Calculated properties

La4AsPTe2 (space group Pmm2), -3% isotropic strain within the (001) plane
functional: optB88-vdW
calculated VBM–CBM gap: 0.00 eV